trigonal F6NaZn2 (space group P-31m, no. 162)
functional: DFT-r2SCAN
formation energy: -2.39 eV per atom